Simulation summary

DFT (r2SCAN) run on (102)-oriented chalcopyrite beryllium silicon nitride surface [I-42d, No. 122], BeSiN2 termination above BeSiN2 finished: filled surface states above valence top = 1.51 eV, empty surface states below conduction bottom = 0.56 eV, tensile surface stress averaged over directions = -0.6 N/m
DFT (r2SCAN) run on (010)-oriented B2C2Sc surface [Pbam, No. 55], Sc termination above C finished: work function = 2.64 eV
hybrid DFT (HSE06) run on (0001)-oriented dolomite-type B2MgO6Sn surface, a half layer of Mg termination above BO3, from the bulk band edges finished: electron affinity = 1.04 eV
hybrid DFT (HSE06) run on hafnium silicate [I41/amd, No. 141], F_O–V_Hf pair (remark: the host may rearrange around F_O–v_Hf(+2); a lower state of F_O–v_Hf(+2) may be missing; the host may rearrange around v_Hf(+1)) finished: binding energy (positive if they attract) (F_O(+1) + v_Hf(+1) → F_O–v_Hf(+2)) = 1.25 eV
r2SCAN with HSE06 band edges run on Fr3Lu(PO4)2 [P-3m1], F on O's site, site 2d at 1/3 2/3 0.87 finished: zero phonon line (hole capture at charge -1) = 3.76 eV, relaxation energy (hole capture at charge -1) = 1.44 eV, mean phonon energy (hole capture at charge -1) = 76 meV, lower bound on the Huang Rhys factor (hole capture at charge -1) = 19.1, classical barrier to nonradiative capture (hole capture at charge -1) = 0.93 eV, emission peak if radiative (hole capture at charge -1) = 2.32 eV
DFT (r2SCAN) run on MgB2C2 [Cmce], (111) surface, ending in B over C, B, C and BC, from the bulk band edges finished: ionization energy = 4.67 eV
DFT (r2SCAN) run on (01-12)-oriented AgO3Ru surface [R-3, No. 148], O termination above Ru finished: moment within spheres of topmost atoms (Ru) = 0.14 μB
DFT (r2SCAN) run on c-boron nitride, V_B–H_i pair (remark: v_B(-3) may not be converged) finished: binding energy (positive if they attract) (v_B(-3) + H_i(+1) → v_B–H_i(-2)) = 7.26 eV